First-principles data

formula	symmetry	system	functional	mean transverse strain [%]
LaCo2B2	I4/mmm	+1.5% uniaxial strain along [001]	r2SCAN	-0.300